| Crystal | Theory | Remark | Result |
|---|---|---|---|
| junction between AlAs1−xPx (x = 0.25) and germanium, coherently strained to (110)-oriented AlAs0.75P0.25 | HSE06+SOC | - | ΔEv (AlAs0.75P0.25 relative to Ge) -1.40 eV; calculated band gap Eg of AlAs0.75P0.25 2.00 eV; calculated band gap Eg of Ge 0.668 eV |
| ZnO/Mg0.125Cd0.125Zn0.75O on In0.125Ga0.875N(10−10) | HSE06+SOC | this method failed a lab check: barrier for holes | ΔEv (ZnO relative to Mg0.125Cd0.125Zn0.75O) 0.0732 eV |
| GaN/In0.0625Al0.3125Ga0.625N on GaN(10−10) | HSE06+SOC | this method failed a lab check: barrier for holes | ΔEv (GaN relative to In0.0625Al0.3125Ga0.625N) 0.0650 eV |
| junction between BiAlxLu1−xO3 (x = 0.75) and KNbxSb1−xO3 (x = 0.25), coherently strained to (001)-oriented BiAl0.75Lu0.25O3 | a dielectric-dependent hybrid+SOC | - | ΔEv (BiAl0.75Lu0.25O3 relative to KNb0.25Sb0.75O3) 1.16 eV; calculated band gap Eg of BiAl0.75Lu0.25O3 3.15 eV; calculated band gap Eg of KNb0.25Sb0.75O3 3.83 eV |